Computed values

HSE predicts that cobalt substituting for manganese in CuMn2S4 in I41/amd (1 out of 8) has a DOS near EF (about ±0.4 eV) of 0.201 states/eV per atom, a spin polarisation of the electronic states near the Fermi level of 98.64 %, a net μ_spin per cell of 24 Bohr magnetons and a largest local magnetic moment (spin contribution) of 3.984 Bohr magnetons.

r2SCAN+SOC predicts that a neutral Pd vacancy in PtPd3Cu3 in R-3 (28-atom cell) has a DOS near EF (about ±0.4 eV) of 0.823 states/eV per atom.

HSE predicts that silver substituting for aluminum in AlNTi2 MAX phase (x_Ag = 12.5%) has a DOS near EF (about ±0.4 eV) of 0.338 states/eV per atom.

GGA-PBEsol predicts that a neutral vacant indium site in In2Mg6Rh in P31m (54-atom simulation cell) has a DOS near EF (about ±0.4 eV) of 0.381 states/eV per atom.

r2SCAN+rVV10 predicts that NbRhZr2 in P4/mmm has a DOS near EF (about ±0.4 eV) of 0.934 states/eV per atom.

SOGGA gives a neutral vacant indium site in InNTi2 in R3m (28-atom simulation cell) a DOS near EF (about ±0.4 eV) of 0.636 states/eV per atom.

r2SCAN+D3(BJ)-ATM predicts that a neutral O interstitial in ScCu9Al2 in C2/m (36-atom cell) has a DOS near EF (about ±0.4 eV) of 0.373 states/eV per atom.

HSE predicts that CaAu2AgZn2 in P-3m1 has a DOS near EF (about ±0.4 eV) of 0.325 states/eV per atom.

MS-PBEl predicts that Al3IrMg2 in R-3m has a DOS near EF (about ±0.4 eV) of 0.344 states/eV per atom.

r²SCAN predicts that Mo5Ta3 in I4mm has a DOS near EF (about ±0.4 eV) of 0.506 states/eV per atom.

r²SCAN predicts that a neutral vacant copper site (site 1 of 2) in Cu6PtZn in P4/mmm (32-atom simulation cell) has a DOS near EF (about ±0.4 eV) of 0.276 states/eV per atom.

r²SCAN gives Al5CdCoNi2Pt3 in C2/m (short dopant–dopant distance) (remark: not the ground state) a DOS near EF (about ±0.4 eV) of 0.323 states/eV per atom, a spin polarisation of the electronic states near the Fermi level of -4.75 %, a net μ_spin per cell of 3.285 Bohr magnetons, a largest local magnetic moment (spin contribution) of 1.569 Bohr magnetons and an energy of the pair relative to the two isolated defects of -0.205 eV.

GGA-PBEsol gives rhodium substituting for zirconium (6-fold site) in hexagonal OZr (1 out of 18) a DOS near EF (about ±0.4 eV) of 0.235 states/eV per atom.

vdW-DF-cx gives CuIn3La in Fmm2 a DOS near EF (about ±0.4 eV) of 0.356 states/eV per atom.

r²SCAN predicts that a neutral Pd-on-W antisite in WPd2 in Immm (27-atom cell) has a DOS near EF (about ±0.4 eV) of 0.623 states/eV per atom.

r²SCAN gives cobalt substituting for aluminum (site 1 of 2) in Al3O2Sc9 in P-3m1 (x_Co = 11.1%) a DOS near EF (about ±0.4 eV) of 0.752 states/eV per atom, a spin polarisation of the electronic states near the Fermi level of 4.96 %, a net μ_spin per cell of 3.91 Bohr magnetons and a largest local magnetic moment (spin contribution) of 1.790 Bohr magnetons.

rMS-RPBEl predicts that Co3Ge4HfPd3 in Pm has a DOS near EF (about ±0.4 eV) of 0.569 states/eV per atom.

r²SCAN predicts that a neutral vacant platinum site in Au3Pt in C2/m (32-atom simulation cell) has a DOS near EF (about ±0.4 eV) of 0.287 states/eV per atom.

GGA-PBEsol gives a neutral rhodium-on-iridium antisite defect in IrNi5Rh2 in I4/mmm (32-atom simulation cell) a DOS near EF (about ±0.4 eV) of 1.658 states/eV per atom, a spin polarisation of the electronic states near the Fermi level of -18.62 %, a net μ_spin per cell of 12.52 Bohr magnetons and a largest local magnetic moment (spin contribution) of 0.751 Bohr magnetons.

HSE gives zinc substituting for palladium in L12 Pd3Ti in Pm-3m (1 out of 24) a DOS near EF (about ±0.4 eV) of 0.733 states/eV per atom.

GGA-PBEsol gives Au substituting for Ag (4-fold site) in BaAg2BiP in P4/nmm (1 in 16) a DOS near EF (about ±0.4 eV) of 0.258 states/eV per atom.

HISS gives a neutral tungsten-on-arsenic antisite defect (next to 1 Mo and 3 W) in As6MoTaW2 in Cm (30-atom simulation cell) a DOS near EF (about ±0.4 eV) of 0.268 states/eV per atom.

GGA-PBEsol predicts that SbY2 in Pnma has a DOS near EF (about ±0.4 eV) of 1.175 states/eV per atom.

HSE06+D3(BJ) predicts that bismuth substituting for niobium in ordered Ta0.5Nb0.5MoS4 in Pmm2 (1 out of 4) has a DOS near EF (about ±0.4 eV) of 0.146 states/eV per atom.